η-Mn3N2 [I4/mmm], -2.4% uniaxial strain along [001], other dimensions held
functional: PBEsol
magnetic moment per atom: 0.00 μB/atom

trigonal ScYZr [P3m1]
functional: BEEF-vdW
mean atomic volume: 26.3 A^3/atom

orthorhombic ordered Hf0.5Zr0.5GeSb [Imma]
functional: r2SCAN+SOC
E_f: -0.59 eV/atom

tetragonal AlCoCu [P4/nmm]
functional: SevenNet-0 (machine-learned potential)
remark: without LO-TO splitting
top zone-centre optical mode: 318 1/cm

trigonal Ag2SrZn2Zr [P-3m1]
functional: r2SCAN
remark: doubtful
ωp ∥ c: 2.030 eV
product of resistivity and electron mean free path along the c direction: 48.80 10⁻¹⁶ Ω m²

tetragonal SnTe3 [P4/mmm]
functional: WC
min. optical phonon freq. at Γ (imag. as negative): 39.74 1/cm

hexagonal AsAuCa [P-6m2]
functional: optB88-vdW
remark: without LO-TO splitting
top zone-centre optical mode: 177 1/cm

tetragonal BrINa4O [I4mm]
functional: HSE06
E_f: -1.45 eV/atom